Simulation summary

According to HSE06+rVV10 on r²SCAN+rVV10 geometries, one Mg atom on free-standing graphene with a divacancy whose 4 rim atoms are replaced by N (remark: the same calculation in r2SCAN+rVV10 missed its lab check) has a binding energy at the global-minimum site with respect to the free atom, positive if bound of 5.93 eV and a relative energy of the deepest site (zero: adatom on pristine sheet) of -5.76 eV.

According to DFT (r2SCAN), a Ga atom (bonded to 4 O; 2.61 Å from the defect) at an O vacancy holding one H (charge -1; as H on metal; the missing O was bonded to 2 Ga and 1 Zn; nearest metals Ga at 1.7 Å, Ga at 1.9 Å, Zn at 2.4 Å, Ga at 2.6 Å and Ga at 3.7 Å) in amorphous phase of In-Ga-Zn-O with 2:1:1 cation stoichiometry (remark: such values missed their lab check; a learned potential made the glass; the structure isn't a minimum in HSE06; metals trap two of the electrons, and in HSE06 such forms are almost never as stable as charge +1) has a C_Q(⁷¹Ga) of -16.7 MHz and an asymmetry parameter η of the electric field gradient tensor of 0.72.

At the transition-state theory on rev-vdW-DF2//r²SCAN+rVV10 level, the reaction [C5H7O2]* + Ru(dmbd)(CO)3 → [C5H7O2]Ru(dmbd)(CO)2* + CO (Ru(dmbd)(CO)3 = tricarbonyl(2,3-dimethylbutadiene)ruthenium) at a full inhibitor layer of acetylacetone (enol) (bound by Hacac → C5H7O2* + ½ H2; 3.4 per nm²) on bare TiN(100) surface (1.78 nm² supercell, gas pressure 10 Pa) (remark: not checked against measurements; from a constrained structure, not a true saddle; its electronic state is in doubt; the final products' energy is unknown; with estimated vibrations) shows a log10 of the net rate per site in s⁻¹ at 150 °C, for this reaction in the absence of competing ones of -65.3, a log10 of the net rate per site in s⁻¹ at 250 °C, for this reaction in the absence of competing ones of -53.5 and a log10 of the net rate per site in s⁻¹ at 350 °C, for this reaction in the absence of competing ones of -45.4.

According to r²SCAN+rVV10, w-ZnO with a 180° domain wall on (11-20) (armchair inversion domain wall, biaxial strain of -3% normal to the polar axis) (remark: not checked against measurements) has a DW energy of 260.5 mJ/m², a domain-wall sideways-motion barrier per unit area (entire wall advancing one step) of 200.1 mJ/m², a critical field for barrierless motion of the entire domain wall at 0 K of 23 MV/cm and a polarization change across the domain wall of 198.0 μC/cm2.

According to r²SCAN+rVV10, the reaction Mo(MeCp)(CO)2(NO) → Mo(MeCp)(CO)(NO)* + CO* (Mo(MeCp)(CO)2(NO) = dicarbonyl(methylcyclopentadienyl)(nitrosyl)molybdenum) at a full inhibitor layer of acetic acid (bound by AcOH → C2H3O2* + ½ H2; 7.4 per nm²) on W(110) (clean surface) (surface cell area 1.48 nm²) (remark: not checked against measurements; the inhibitors move aside, over an unknown barrier) has a ΔE‡ relative to the separated reactants of 1.62 eV, an activation barrier from the adsorbed state of 2.15 eV and a change in transition-state energy due to the inhibitor (inhibited − uninhibited, most favorable site on each) of 8.23 eV.

At the PBE0-D3(BJ)/SMD//B3LYP-D4 with no outer waters level, the binding of C$_4$H$_4$O$_4$²⁻ to [Co(H$_2$O)$_6$]²⁺ yielding [Co(C$_4$H$_4$O$_4$)(H$_2$O)$_5$] + H$_2$O in aqueous solution (ligand, in any protonation state: succinate) (remark: the same calculation in ωB97M-V/SMD missed its lab check; the method's mean absolute error on like measurements is 8.8 log units) shows a log10 of the complex formation constant at 25 °C of 13.5.

At the r²SCAN+rVV10 level, a free-standing (100) slab of monoclinic (P21/c) Hf$_{0.5}$Zr$_{0.5}$O$_2$ with 6 cation layers (alternating Hf and Zr planes, 2 HCl adsorbed per 27 Å² cell on each surface) (remark: not checked against measurements) shows an average bond length d$_{avg}$ in cation layer 1 from the surface (mean of both sides of the slab) of 2.220 angstrom, an average bond length d$_{avg}$ in cation layer 2 from the surface (mean of both sides of the slab) of 2.135 angstrom and an average bond length d$_{avg}$ in cation layer 3 from the surface (mean of both sides of the slab) of 2.135 angstrom.

At the rev-vdW-DF2 level, gaseous Ir(acac)3 (from the crystal with space group P21/c, 4 formula units per primitive cell, hypothetical packing copied from the Cr analogue) shows a magnitude of the molecular dipole of 0.02 D, a lowest harmonic vibrational frequency of 32 cm-1 and an Ir-O bond length (avg.) of 2.017 angstrom.

According to DFT (r2SCAN), a Ga atom (bonded to 4 O; 3.54 Å from the defect) at an O vacancy holding one H (charge -1; as H on metal; the missing O was bonded to 1 In, 1 Ga and 2 Zn; nearest metals Zn at 1.9 Å, Ga at 1.9 Å, In at 2.3 Å, Zn at 2.4 Å and Ga at 3.5 Å) in low-density amorphous InGaZnO$_4$ (5.53 g/cm³) (remark: such values missed their lab check; a learned potential made the glass; it may ionize in a larger cell; metals trap two of the electrons, and in HSE06 such forms are almost never as stable as charge +1) has a C_Q(⁷¹Ga) of -18.9 MHz and an asymmetry parameter η of the electric field gradient tensor of 0.26.

At the CCSD(T)//ωB97X-D3(BJ) level, the gas-phase dissociative electron attachment e⁻ + GeH2Me2 → GeH2Me⁻ + CH3 (remark: not checked against measurements) shows a thermochemical threshold at 0 K of 1.98 eV.

At the DFT (r2SCAN) level, wurtzite GaN alloyed with Sr and Ge at 25% and 25% of the cation sites, respectively (cell and ions relaxed to zero stress, one Ga$_{24}$Sr$_{12}$Ge$_{12}$N$_{48}$ SQS cell, single ferroelectric domain) (remark: the same calculation in r2SCAN+rVV10 missed its lab check; the gap is narrow, which makes responses unsure) shows a piezoelectric modulus d$_{33}$ of 4.6 pm/V, a piezoelectric modulus d$_{31}$ of -1.7 pm/V, a piezoelectric modulus d$_{15}$ of -1.8 pm/V and an effective thin-film piezoelectric constant d33,f, clamped in plane, along c of 3.44 pm/V.

According to r²SCAN+rVV10, Ba:HfO$_2$ in the antipolar Pbca phase, 3.12 cation% Ba, with compensating V_O on 1.56% of O sites (epitaxial constraint: polar phase (001), biaxial strain +2%, orientation of lowest energy for this phase, 1 SQS, Hf$_{31}$BaO$_{63}$) (remark: not checked against measurements) has a theoretical band gap (counting any defect levels) of 4.63 eV.

According to BEEF-vdW on rescaled rev-vdW-DF2 geometries, one germanium atom incorporated on the aluminum sublattice in the outermost plane of the aluminum-terminated (100) face of RuAl (remark: the same calculation in rev-vdW-DF2 missed its lab check on pure metals) has a formation energy of substitutional Ge on the Al site (referenced to the elemental solids) of 0.54 eV and a segregation energy relative to the equivalent site 5.8 Å below the surface (negative if this site is favored) of -0.04 eV.

According to r²SCAN with HSE06 band edges, substitutional S on the O site in alpha-quartz SiO$_2$ (dopant-favourable growth limit, (Δμ_S, Δμ_O) = (-1.14, -4.53) eV with respect to the elements) (remark: not checked against measurements) has a formation energy at the VBM for charge state +1 of -0.86 eV, a formation energy at the VBM for charge state 0 of 0.81 eV, a formation energy at the VBM for charge state -1 of 9.00 eV, a formation energy at the VBM for charge state -2 of 16.17 eV and a formation energy (E$_F$ = E$_g$/2) of 0.81 eV.

According to r²SCAN+rVV10, the reaction Hf(NMe2)4 → C8H23HfN4* + H* (by C-H scission; Hf(NMe2)4 = tetrakis(dimethylamido)hafnium) at a full inhibitor layer of acetic acid (bound by AcOH → C2H3O* + O* + ½ H2; 3.9 per nm²), less one molecule per cell, on Mo(110) (clean surface) (surface cell area 1.54 nm²) (remark: not checked against measurements; an unconfirmed saddle) has a ΔE‡ relative to the separated reactants of -1.45 eV, an activation barrier from the adsorbed state of 0.31 eV and a change in transition-state energy due to the inhibitor (inhibited − uninhibited, most favorable site on each) of 1.80 eV.

According to ωB97M-V//r²SCAN+rVV10, the H$_2$O adsorbate on a (111) diamond face whose top carbon atoms each carry one hydrogen atom (adsorbed as the whole molecule, 1.14 per square nanometre) (remark: not checked against measurements) has a binding energy to the surface (negative if bound) of -0.12 eV.

At the hybrid DFT (HSE06) level, B on Si's site next to a vacancy of Si in 4H-SiC [P63mc] (on the hexagonal site of Si and the hexagonal site of Si, net spin 1 μB at charge 0 and 0 μB at charge -1) (remark: the same atoms are lower as another defect; may be a broken-symmetry spin state; the spin is unsure; such values missed their lab check) shows an emission FWHM at 0 K for electron capture in charge state 0 of 0.41 eV and a photoluminescence linewidth at 0 K for recombination of a valence-band hole with the defect in charge state -1 of 0.35 eV.

According to DD-RSH-CAM, Hf on Al's site in zinc-blende AlAs [F-43m] (remark: this method missed its lab check on levels) has a 0–0 transition energy for hole capture starting from charge state 0 of 1.85 eV, a d$_{FC}$ (hole capture, initial charge state 0) of 0.16 eV, an average phonon energy ⟨ħω⟩ for hole trapping at a defect of charge 0 of 33 meV, a lower limit on the Huang–Rhys factor for hole capture by a center of charge 0 of 4.7, a classical hole capture barrier from the configuration coordinate diagram (initial charge 0) of 4.57 eV and a luminescence band maximum for radiative capture of a hole by the defect with charge 0 of 1.70 eV.

According to DFT (r2SCAN), a Ru atom (bonded to 11 Ru at 2.55 to 2.75 Å; 2.6 Å from the defect's centre; 2.1 Å into the electrode from the electrode's outer plane) at a Ru vacancy (4.2 Å into the electrode from the electrode's outer plane) in a stack of metal-insulator-metal stack (amorphous SiO$_2$, Ru(0001) electrodes, O excess of 1.1 atoms/nm²) (remark: one small model of the interface) has a ground-state Bader charge of Ru of 0.07 e.

According to harmonic transition-state theory on RPBE//rev-vdW-DF2, the reaction Cu(Cp)* + H* → Cu* + CpH* on Cu(111) (remark: only an estimate, as no saddle converged) has a base-10 logarithm of the per-site forward rate constant in s⁻¹ at 200 °C and unit coverages of -6.0, a base-10 logarithm of the per-site forward rate constant in s⁻¹ at 300 °C and unit coverages of -2.6, a base-10 logarithm of the per-site forward rate constant in s⁻¹ at 400 °C and unit coverages of -0.2 and a log10 k$_b$ (s⁻¹ per site, unit coverages) at 300 °C of 7.2.

According to DFT (r2SCAN), substitutional P on Si sites at the (103)[010] symmetric tilt grain boundary of C11b-WSi$_2$ (areal solute density 1/1.00 nm⁻²) (remark: not checked against measurements) has a Rice-Wang change in work of separation per solute atom, solute at its most stable site on either fracture surface (negative if embrittling) of -0.93 eV, a solute-induced change in work of separation, with the solute at its most stable site on either fracture surface of -0.15 J/m2 and a ΔE$_{seg}$,surf vs substitutional site in bulk WSi$_2$, most stable site on either fracture surface, negative if bound of -1.11 eV.

According to ωB97M-V//ωB97X-D3(BJ), [Sn(NH$_2$)]⁻ → NH$_2$ + Sn⁻ (gas phase) (remark: not checked against measurements) has a dissociation energy D_0 of 2.43 eV.

According to harmonic transition-state theory on optB88-vdW//rev-vdW-DF2, the reaction Ir(Me-amd)(CO)2* + H* → Ir(CO)2* + HMe-amd* on Ir(111) (HMe-amd: N,N'-dimethylacetamidine, Me-amd: N,N'-dimethylacetamidinate) (remark: the same calculation in rev-vdW-DF2 missed its lab check on barriers; DFT didn't follow the whole path) has a base-10 logarithm of the per-site forward rate constant in s⁻¹ at 200 °C and unit coverages of -2.0, a base-10 logarithm of the per-site forward rate constant in s⁻¹ at 300 °C and unit coverages of 0.0, a base-10 logarithm of the per-site forward rate constant in s⁻¹ at 400 °C and unit coverages of 1.4 and a log10 k$_b$ (s⁻¹ per site, unit coverages) at 300 °C of 4.0.

According to BEEF-vdW on rescaled rev-vdW-DF2 geometries, In in place of one Al atom in the top plane of the Al/Sc-terminated Al3Sc(111) surface (remark: the same calculation in rev-vdW-DF2 missed its lab check on pure metals) has a ΔE for host + InH$_3$(g) → host with In in place of one Al + 3/2 H$_2$(g) + Al(s) of -2.17 eV and a segregation energy relative to the equivalent site 4.9 Å below the surface (negative if this site is favored) of -0.74 eV.

At the binary-encounter-Bethe (BEB) theory on Hartree-Fock orbitals with an ωB97M-V threshold level, gaseous BO(OH) (name: hydroxooxoboron) (remark: not checked against measurements) shows a σ$_{ion}$ (total, electron impact, 200 eV) of 3.87 Å², a σ$_{ion}$ (total, electron impact, 500 eV) of 2.44 Å² and a σ$_{ion}$ (total, electron impact, 1000 eV) of 1.52 Å².

At the DFT (r2SCAN) level, Au substituting for Si at the Σ5 (310)[001] symmetric tilt grain boundary in diamond-cubic Si (substituting for Si 0.4 Å from the boundary plane, charge 0, one solute atom per 0.94 nm²) (remark: not checked against measurements) shows a segregation energy relative to a substitutional site in bulk Si (negative = favorable segregation) of -0.35 eV.

According to r²SCAN-D4/SMD//B3LYP-D4, the wet-etch reaction in which HF in water breaks the Si-Si bond of silicon modeled as a Si(OH)$_3$-SiH$_3$ cluster (with 4 extra explicit water molecules and 1 M etchant, via an associative route) (remark: this method missed its lab check) has a largest free energy barrier at 25 °C measured from the reactants or any preceding minimum of 63.6 kJ/mol and a log₁₀(k$_{TST}$/s⁻¹) per bond (25 °C, [etchant] = 1 M) of 1.7.

At the ωB97M-V//ωB97X-D3(BJ) level, gas-phase fragmentation of the GeF$_3$(NH$_2$)⁻ anion to GeF$_3$⁻ and neutral NH$_2$ (remark: not checked against measurements) shows a dissociation energy D_0 of 0.79 eV.

According to scalar-relativistic r²SCAN, the isolated neutral Sr–Cd diatomic system (minimum-energy electronic state among those found) has an E(next) − E(lowest) for the electron configurations found at R = 0.7 Å of 0.64 eV, an E(next) − E(lowest) for the electron configurations found at R = 1.3 Å of 0.97 eV, an E(next) − E(lowest) for the electron configurations found at R = 1.4 Å of 0.77 eV, an E(next) − E(lowest) for the electron configurations found at R = 1.5 Å of 0.59 eV, an E(next) − E(lowest) for the electron configurations found at R = 1.6 Å of 0.43 eV and an E(next) − E(lowest) for the electron configurations found at R = 1.8 Å of 0.15 eV.

At the DFT (LDA) level, polar orthorhombic Hf$_{0.5}$Zr$_{0.5}$O$_2$ (space group 29) with a cation-site Sn fraction of 6.25% (σ = 0, Hf$_{15}$Zr$_{15}$Sn$_2$O$_{64}$ SQS (one configuration), monodomain, direction 1 = longest axis, direction 3 = +P defined from the fluorite structure) (remark: not checked against measurements) shows a piezoelectric modulus d$_{33}$ of -3.2 pm/V, a piezoelectric modulus d$_{31}$ of -2.2 pm/V, a piezoelectric modulus d$_{32}$ of -2.0 pm/V, a piezoelectric modulus d$_{15}$ of -2.4 pm/V, a piezoelectric modulus d$_{24}$ of 7.3 pm/V and an effective thin-film piezoelectric constant d33,f, clamped in plane, along c of -4.60 pm/V.

At the DFT (r2SCAN) level, an O atom (bonded to 1 In and 2 Ga at 1.82 to 2.27 Å) in amorphous phase of In-Ga-Zn-O with 3:1:2 cation stoichiometry (undefected host, quenched structure no. 4) (remark: such values missed their lab check; a learned potential made the glass) shows an electric quadrupole coupling constant C_Q of the O-17 nucleus of 4.64 MHz and an asymmetry parameter η of the electric field gradient tensor of 0.78.

According to HSE06+rVV10 on r²SCAN+rVV10 geometries, Pt single atom + 21.8° 5/7 tilt GB (B-B bonds) in free-standing h-BN monolayer (remark: the same calculation in r2SCAN+rVV10 missed its lab check) has a binding energy at the global-minimum site with respect to the free atom, positive if bound of 3.26 eV, a ΔE$_{TS}$ for atom permeation, referenced to the gas-phase atom of 0.07 eV, a relative energy of the deepest site (zero: adatom on pristine sheet) of -1.71 eV and a transition-state energy of through-layer migration, adatom on the pristine layer as reference of 1.62 eV.